Calculated properties

HfO (P-62m), compare: mixture; RPBE; GGA-RPBE energy gap 0.00 eV
Y3CaO2N2 (P4/mmm), compare: mixture; RPBE; GGA-RPBE energy gap 0.00 eV